Simulation summary

formula	symmetry	method	static dielectric constant κ
Hf3Cl10	P-1	r2SCAN+rVV10	6.6